DFT results

[PET-MAD-S 1.6 (machine-learned potential)] KRbSnCl6 (space group P3m1) (remark: doubtful: the cell and its end members may not have kept one structure): mixing energy relative to Rb₂SnCl₆ and K₂SnCl₆ in the P3̄m1 structure = 0.279 meV per atom